When Cu3SnO5 in P212121 is calculated with r²SCAN+U, the incompressibility is 146 GPa.

We ran r²SCAN on the Ca2MnAl3(10-10) surface in P63/mmc and found that its vacuum work function is 2.84 eV.

We ran r²SCAN on FeGaPo2 in P2/c and found that its density is 7.17 g/cm^3 and its energy of cohesion is 3.03 eV per atom.

When AgGeSiTe4 in P21/c is calculated with r²SCAN+rVV10, the atomic volume is 30.5 Å^3/atom.

We ran G0W0@HSE06 on Na3Cd4SbS8 in P-43m (start: HSE06) and found that its lowest direct QP gap from one-shot GW starting from HSE06 is 2.25 eV and its minimum direct gap minus fundamental gap (G0W0 on HSE06) is 0.00 eV.

We ran r²SCAN on the VCoRuSi(112) surface in P4/nmm and found that its vacuum work function is 4.53 eV.

We ran r²SCAN on Ca2TaTe4 in P-1 and found that its density is 5.85 g/cm^3, its energy relative to the most stable decomposition products is 47 meV/atom, its energy of cohesion is 4.26 eV per atom and its N(EF) is 0.18 per eV per atom.

When CoIr in P4/mmm is calculated with r²SCAN, the incompressibility is 261 GPa.

We ran r²SCAN+rVV10 on the MgSb2S4(101) surface in C2/m and found that its E_surf is 0.28 J/m^2.

We ran r²SCAN+U+rVV10 on MnSnVO6 in P21/c and found that its atomic volume is 10.7 Å^3/atom.

When diplatinum trioxide in P2/m is calculated with r²SCAN, the density is 12.56 g/cm^3, the energy relative to the most stable decomposition products is 69 meV/atom, the energy of cohesion is 4.50 eV per atom and the N(EF) is 0.13 per eV per atom.

When Ba3Fe3O6(AsO4) in P213 is calculated with r²SCAN+U, the largest site-resolved magnetic moment is 3.74 μB, the net magnetization is 0.00 T and the energy change from FM to the most stable non-FM ordering is -185 meV per magnetic atom.